Formula & Case & Theory & Remark & Solute binding energy relative to a substitutional site in bulk NiSi$_{2}$, negative if bound [eV] \\
\hline
substitutional Mn at a Si site of the coincidence interface joining Si-terminated NiSi$_{2}$(111) to O-terminated alpha-quartz SiO$_{2}$(0001) & substituting for Si 1.5 Å from the interface plane, one solute atom per 0.88 nm², matched at 7:4 surface cells, rotated by 19.1°, SiO2 strained by 2.4% and 2.4% & DFT (r2SCAN) & not checked against measurements; an idealized interface, with no sites tried inside the SiO2; the partner has distorted & 0.64 \\